Computed values

We ran DFT (r2SCAN) on the (001) surface of sellaite (magnesium difluoride) (13.7 Å film) and found that its ionization potential is 8.3 eV. When the A-lanthanum(III) oxide (0001) surface (12.1 Å film) is calculated with DFT (PBEsol), the ionization potential is 5.6 eV. We ran DFT (PBEsol) on the (100) surface of Al5P3As2 (space group Imm2) (7.9 Å film) and found that its ionization potential is 5.6 eV. We ran DFT (PBE) on the AuInSeTe (11-20) surface (space group R3m, rhombohedral) (9.1 Å film) and found that its ionization potential is 5.2 eV. When the (100) surface of GaAlP2 (space group Pmn21) (5.8 Å film) is calculated with rSCAN, the ionization potential is 6.0 eV. When the (101) surface of tetragonal TlSe (space group I4/mcm) (10.8 Å film) is calculated with PW91, the ionization potential is 4.9 eV. We ran PBE0 on the (001) surface of C2/c clinoferrosilite (iron(II) metasilicate) (9.9 Å film) and found that its ionization potential is 6.3 eV. When a slab model of the (110) surface of cadmium(II) selenide (about 13 Å thick, with Te for the outermost Se) is calculated with DFT (LDA), the ionization potential is 5.5 eV. We ran DFT (PBEsol) on the diamond cubic elemental silicon (001) surface (8.2 Å film, hydrogen-capped) and found that its ionization potential is 5.1 eV. We ran RPBE+U on an atomically thin sheet of Cr2ICl2Br3 and found that its ionization potential is 6.7 eV. When an atomically thin sheet of germanium monophosphide (space group C2/m, monoclinic) (2 layers) is calculated with DFT (LDA), the ionization potential is 5.1 eV. We ran r2SCAN+rVV10 on the ordered In0.5Ga0.5As (11-20) surface (space group P3m1, trigonal) (10.4 Å film) and found that its ionization potential is 5.3 eV.